Computed values

With a mean-field microkinetic model on optB88-vdW//rev-vdW-DF2 (worse than guessing on published processes), we obtain for thermal ALD of Mo on Mo(110) using Mo(CH₂CHCH₂)₄ and N₂H₄ (doses: 10 Pa for 2 s then 100 Pa for 10 s, with 5 s purges) (remark: this model missed its lab check; the precursor already loosens a ligand as it lands; the model has no sink for the precursor's carbon, so any that stays limits growth; saturation is unsure, as dense layers rebuild the surface; no growth of Mo, with solid C favoured; that may be false, as this functional puts deposition too far uphill; not yet steady) a net Mo growth per cycle (100 °C) of 0.00 atoms/nm² and a net Mo growth per cycle (300 °C) of 0.00 atoms/nm².